{"formula": "InAl7N8", "sg": "Cm", "case": "Ce on In's site, an ordered alloy", "xc": "DD-RSH-CAM", "distance from the Ce atom to its nearest neighbour, N (charge +1) [Å]": 2.13, "displacement of the Ce atom from the lattice site (charge +1) [Å]": 0.04, "distance from the Ce atom to its nearest neighbour, N (charge 0) [Å]": 2.22, "displacement of the Ce atom from the lattice site (charge 0) [Å]": 0.03}